Simulation summary

Q: What does r2SCAN+rVV10 give for Cu2CdSiSe4 (No. 31)?
A: The phonon thermal conductivity κ_ph in the direction where it is highest, from the Boltzmann equation with r2SCAN at room temperature is 3.18 W m⁻¹ K⁻¹.